{"compound": "tetragonal ScHf4N4", "space_group": "No. 87", "system": "Te in dilute solid solution", "method": "r2SCAN meta-GGA", "enthalpy of dissolution per Te atom [eV]": 3.19, "Te solution enthalpy at saturation [eV]": 4.87, "volume change per Te solute atom [Å^3]": 14.9}
{"compound": "β-Nb2C", "space_group": "No. 162", "system": "Te in dilute solid solution", "method": "r2SCAN meta-GGA", "enthalpy of dissolution per Te atom [eV]": 4.27, "Te solution enthalpy at saturation [eV]": 5.13, "volume change per Te solute atom [Å^3]": 26.7}